First-principles data

[HSE06-D3(BJ)//r²SCAN+rVV10] Si(100)-(2×1), with one H on each dimer atom, etch step (*Si)2(*SiH)Si• + HBr(g) → (*Si)2(*SiH)SiBr + H(g) (the dangling bond taking Br from HBr), 1.18 nm² cell (remark: not checked against measurements): adsorption energy before reaction (negative if bound) = -0.31 eV, reaction energy (from the separated reactants to the separated products) = 0.14 eV, reaction energy (from the separated reactants to the adsorbed products, before desorption) = 0.17 eV, desorption energy of the gaseous product = -0.02 eV
[PBEsol on r²SCAN geometries] molybdenum disilicide (No. 139), vacancy-mediated migration of cobalt, substituting for Si, as a complex with a vacant Si site (remark: not checked against measurements; may not be converged with the cell's size; a lower resting form in this method isn't counted): solute-vacancy binding energy (positive if they attract) = 0.00 eV
[DD-PBE0 on HSE06 geometries] HfZrO4 (Pc), La on Hf's site next to Ta on Hf's site, polar orthorhombic phase, Hf and Zr in alternate (001) planes, charge +1, spin 1/2, about C1 symmetry, nucleus: Zr with 7 O at 2.03 to 2.29 Å, 4.03 Å from the atom with the most spin (remark: a lower, rearranged state exists; the isotropic part lacks core polarization): axial ⁹¹Zr hyperfine coupling b (A∥ = a + 2b) = -5.48 MHz
[PBEsol on HSE06 geometries] 2H-aluminum nitride, hafnium substituting for aluminum neighboring hafnium substituting for aluminum, charge -1, spin 1/2, about Cs symmetry, nucleus: Al with 4 N at 1.85 to 1.91 Å, 3.34 Å from the atom with the most spin, mean of 2 alike (remark: the sign means little, as η is near 1): quadrupole coupling eQVzz/h of ²⁷Al = -2.98 MHz
[harmonic transition-state theory on r²SCAN+rVV10//rev-vdW-DF2] the reaction Ru(EtCp)(dmpd)* → Ru(CH3C(CH2)CHC(CH2)CH2)(EtCp)* + H* on Ru(10-15) precovered with 5.9 NH per nm², 1.69 nm² cell, dmpd: 2,4-dimethylpentadienyl (remark: the same calculation in rev-vdW-DF2 missed its lab check on clean surfaces' barriers; the layer rearranges into a higher form than its reference, and a lower one may exist; the barrier may be far too high, as the path may not begin at the reactant's lowest pose; the search may have missed a lower arrangement of the layer; may be too fast, as any rise to the separated fragments isn't counted): log10 of the forward rate constant in s⁻¹ (200 °C) = 0.1, log10 of the forward rate constant in s⁻¹ (300 °C) = 2.3, log10 of the forward rate constant in s⁻¹ (400 °C) = 3.8
[optB88-vdW//rev-vdW-DF2] H2O adsorbed on Ir(211) precovered with 1.6 (EtCp) per nm², 1.82 nm² cell (remark: the same calculation in rev-vdW-DF2 missed its lab check on clean surfaces): adsorption energy (negative if bound) = -0.63 eV
[HSE06] alpha-aluminum oxide (No. 167), tantalum at an interstitial site, charge +2, spin 1/2, about Ci symmetry, nucleus: Al with 6 O at 1.80 to 2.00 Å, 2.91 Å from the atom with the most spin, mean of 2 alike (remark: this charge is never the stable one; the sign means little, as η is near 1): quadrupole coupling eQVzz/h of ²⁷Al = 3.22 MHz, field-gradient asymmetry η = 0.91
[r²SCAN+rVV10] Ru(EtCp)2 adsorbed on aminated monoclinic HfO2(001), with 3.8 bridging NH2 and 3.8 bridging OH per nm², associative (non-dissociative) adsorption at 0.95 nm⁻² (remark: not checked against measurements; the surface is metastable, as it has a lower form): adsorption energy (negative if bound) = -0.95 eV
[harmonic transition-state theory on rev-vdW-DF2] CoH(PF₃)₄* → CoH(PF₃)₃* + PF₃* on the Co/Si-terminated CoSi(100) surface with 20.5 preadsorbed Co atoms/nm², supercell area of 1.56 nm² (remark: this method missed its lab check on clean surfaces' barriers; it may split as it lands; the path may rise further; only an estimate, as no saddle converged; may be too fast, as any rise to the separated fragments isn't counted; further bonds break past the saddle): log10 of the forward rate constant in s⁻¹ (200 °C) = 9.1, log10 of the forward rate constant in s⁻¹ (300 °C) = 9.8, log10 of the forward rate constant in s⁻¹ (400 °C) = 10.3
[r²SCAN with semicore states] a-In–Ga–Zn–O with cation ratio In:Ga:Zn = 1:4:1, O atom (bonded to 1 In, 1 Ga and 1 Zn at 1.82 to 2.11 Å), defect-free, melt-quenched sample 4 (remark: such values missed their lab check; a learned potential made the glass): quadrupole coupling C_Q of ¹⁷O = 6.25 MHz
[HSE06-D3(BJ)//r²SCAN+rVV10 with a ωB97M-V cluster correction] α-cristobalite SiO2(101) with 4.9 single silanols per nm², etch step (*CH2)SiF3 + H2O(g) → *CH3 + SiF3(OH)(g) (H2O breaking the last Si-C back bond), 1.63 nm² cell (remark: r2SCAN+rVV10 missed its lab check on barriers): activation barrier (from the adsorbed state) = 2.15 eV, transition-state energy (relative to the separated reactants) = 1.58 eV, reverse barrier (from the adsorbed products) = 2.89 eV
[r²SCAN with HSE06 band edges] CuAu-ordered GaAlAs₂ (No. 115), bromine substituting for arsenic, atomically ordered alloy (remark: a charge may not be stable): transition level above valence band (+2/+1) = 1.40 eV, transition level below conduction band (+2/+1) = 0.44 eV, transition level above valence band (+1/0) = 1.41 eV, transition level below conduction band (+1/0) = 0.44 eV
[rev-vdW-DF2] interstitial B atom just below the stepped (211) surface of rhodium, areal boron concentration 1.4 nm⁻², lowest-energy configuration with the atom in the first 2.15 Å below the surface (remark: this method missed its lab check on pure metals): absorption energy (B taken from gaseous BH3 minus 3/2 H2, negative if exothermic) = -1.58 eV, energy relative to B on the surface = 0.54 eV
[r²SCAN] sphalerite zinc selenide, gold substituting for zinc, total magnetization (μB): 2 for q = +1, 1 for q = 0 (remark: from an extrapolated curve; such values missed their lab check): relaxation energy (charge +1, from the geometry of charge 0) = 0.12 eV, Huang Rhys factor (charge +1, from the geometry of charge 0) = 11
[r²SCAN ΔSCF] amorphous InZnO_x (In/Zn = 1/3), random atom, defects: none (remark: not checked against measurements; a learned potential made the glass): core-level O 1s binding-energy shift (relative to its element's mean in the defect-free film, mean over 56 sites) = 0.06 eV, core-level O 1s binding-energy shift (relative to its element's mean in the defect-free film, lowest of 56 sites) = -0.66 eV, core-level O 1s binding-energy shift (relative to its element's mean in the defect-free film, highest of 56 sites) = 0.59 eV, scatter (1σ) of the core-level O 1s binding-energy shift (over 56 sites) = 0.29 eV, core-level O 1s binding-energy shift (relative to its element's mean in the defect-free film, mean over the 13 sites where it's bonded to 2 In and 2 Zn) = 0.07 eV, core-level O 1s binding-energy shift (relative to its element's mean in the defect-free film, mean over the 4 sites where it's bonded to 3 In and 1 Zn) = 0.10 eV
[PBEsol ΔSCF on r²SCAN+rVV10 geometries] uncovered (111) face of copper, C atom (bonded to H, O and 2 C; C-O 1.42 Å, C-C 1.52 Å) of intact adsorbed Ti(OiPr)4, surface concentration Γ = 0.67 nm⁻² (remark: its lab check passed, but had no case like this; the hole is probably overscreened in this small cell; a charge-transfer final state, so the main line may lie higher): core-level C 1s binding energy (from the Fermi level, calibrated to one measured line) = 287.88 eV